formula; case; theory; remark; result
surface reaction SiHF2* → SiHF* + F* on the Ni-terminated δ-Ni2Si(100) surface (axes b < a < c); -; harmonic transition-state theory on rev-vdW-DF2; this method missed its lab check on barriers; "log10 of the forward rate constant in s⁻¹ (200 °C) 2.1; log10 of the forward rate constant in s⁻¹ (300 °C) 3.9; log10 of the forward rate constant in s⁻¹ (400 °C) 5.2; log10 of the backward rate constant in s⁻¹ (300 °C, per site at unit coverages) 9.6"
splitting of surface-bound AlH(N(CH3)3) into surface-bound AlH and N(CH3)3 fragments on the Al-terminated (100) face of RuAl; -; harmonic transition-state theory on rev-vdW-DF2; "this method missed its lab check on barriers; no saddle was found on the path"; "log10 of the forward rate constant in s⁻¹ (200 °C) 11.9; log10 of the forward rate constant in s⁻¹ (300 °C) 12.3; log10 of the forward rate constant in s⁻¹ (400 °C) 12.7; log10 of the backward rate constant in s⁻¹ (300 °C, per site at unit coverages) 9.4"
loss of one H atom from adsorbed NHN to the Mo(110) surface, leaving N2* and H*; -; harmonic transition-state theory on rev-vdW-DF2; this method missed its lab check on barriers; "log10 of the forward rate constant in s⁻¹ (200 °C) 2.6; log10 of the forward rate constant in s⁻¹ (300 °C) 4.5; log10 of the forward rate constant in s⁻¹ (400 °C) 5.8; log10 of the backward rate constant in s⁻¹ (300 °C, per site at unit coverages) -0.2"
reaction SiCl4* → SiCl3* + Cl* on Si-terminated tetragonal MoSi2(112) precovered with 3.2 CH per nm²; A = 1.24 nm²; harmonic transition-state theory on RPBE//rev-vdW-DF2; "the saddle is mainly another motion than the bond's breaking; the reactant is unbound in this method, so this means little"; "log10 of the forward rate constant in s⁻¹ (200 °C) 6.2; log10 of the forward rate constant in s⁻¹ (300 °C) 7.2; log10 of the forward rate constant in s⁻¹ (400 °C) 8.0"
surface reaction MoO(OH)Cl(ads) → MoO(OH)(ads) + Cl(ads) on the Mo/N-terminated (001) plane of β-Mo2N; -; harmonic transition-state theory on RPBE//rev-vdW-DF2; -; "log10 of the forward rate constant in s⁻¹ (200 °C) 11.1; log10 of the forward rate constant in s⁻¹ (300 °C) 11.3; log10 of the forward rate constant in s⁻¹ (400 °C) 11.5; log10 of the backward rate constant in s⁻¹ (300 °C, per site at unit coverages) 9.1"
reaction H2* + O* → OH* + H* on Ru(0001); -; harmonic transition-state theory on RPBE//rev-vdW-DF2; -; "log10 of the forward rate constant in s⁻¹ (200 °C, per site at unit coverages) 1.5; log10 of the forward rate constant in s⁻¹ (300 °C, per site at unit coverages) 3.4; log10 of the forward rate constant in s⁻¹ (400 °C, per site at unit coverages) 4.8; log10 of the backward rate constant in s⁻¹ (300 °C, per site at unit coverages) 4.5"
H transfer to the surface (Si3H8* → SiH3SiH2SiH2* + H*) on the Si-terminated C54-TiSi2(111) slab with a preadsorbed Si adlayer of 8.8 atoms nm⁻²; A = 1.36 nm²; harmonic transition-state theory on rev-vdW-DF2; this method missed its lab check on clean surfaces' barriers; "log10 of the forward rate constant in s⁻¹ (200 °C) 4.0; log10 of the forward rate constant in s⁻¹ (300 °C) 5.3; log10 of the forward rate constant in s⁻¹ (400 °C) 6.3; log10 of the backward rate constant in s⁻¹ (300 °C, per site at unit coverages) 0.8; log10 of the reaction probability per collision from the gas (300 °C) -7.1"
transfer of (CH3)3CNH from adsorbed Ta((CH3)3CNH)(NH3) onto the N-terminated ε-TaN(10-11) surface to leave adsorbed Ta(NH3); -; harmonic transition-state theory on RPBE//rev-vdW-DF2; -; "log10 of the forward rate constant in s⁻¹ (200 °C) 3.8; log10 of the forward rate constant in s⁻¹ (300 °C) 5.4; log10 of the forward rate constant in s⁻¹ (400 °C) 6.6; log10 of the backward rate constant in s⁻¹ (300 °C, per site at unit coverages) 4.5"
reaction N2* → 2 N* on Hf/N-terminated HfN(100); -; harmonic transition-state theory on RPBE//rev-vdW-DF2; "the program warned about an electronic state; a much lower path may exist; an earlier saddle may be higher"; "log10 of the forward rate constant in s⁻¹ (200 °C) -20.3; log10 of the forward rate constant in s⁻¹ (300 °C) -14.8; log10 of the forward rate constant in s⁻¹ (400 °C) -11.0; log10 of the backward rate constant in s⁻¹ (300 °C, per site at unit coverages) 0.4; log10 of the reaction probability per collision from the gas (300 °C) -27.1"
NH3* dissociation into NH2* + H* on the Rh(111) surface at an acac coverage of 1.9 nm⁻²; 1.57 nm² cell, acac: acetylacetonate; harmonic transition-state theory on r2SCAN+rVV10//rev-vdW-DF2; "the same calculation in rev-vdW-DF2 missed its lab check on clean surfaces' barriers; the slab's lower magnetic state isn't used"; "log10 of the forward rate constant in s⁻¹ (200 °C) -0.9; log10 of the forward rate constant in s⁻¹ (300 °C) 1.6; log10 of the forward rate constant in s⁻¹ (400 °C) 3.4; log10 of the backward rate constant in s⁻¹ (300 °C, per site at unit coverages) 3.4"
the reaction Co(CH2CHCH)* → Co* + CH2CHCH* on Co/Si-terminated CoSi(100); -; harmonic transition-state theory on RPBE//rev-vdW-DF2; -; "log10 of the forward rate constant in s⁻¹ (200 °C) -1.7; log10 of the forward rate constant in s⁻¹ (300 °C) 0.8; log10 of the forward rate constant in s⁻¹ (400 °C) 2.6; log10 of the backward rate constant in s⁻¹ (300 °C, per site at unit coverages) 5.6"
the reaction W(CH3)2* + H* → W(CH3)* + CH4* on W(110); -; harmonic transition-state theory on RPBE//rev-vdW-DF2; -; "log10 of the forward rate constant in s⁻¹ (200 °C, per site at unit coverages) -3.7; log10 of the forward rate constant in s⁻¹ (300 °C, per site at unit coverages) -0.3; log10 of the forward rate constant in s⁻¹ (400 °C, per site at unit coverages) 2.1; log10 of the backward rate constant in s⁻¹ (300 °C, per site at unit coverages) 0.6"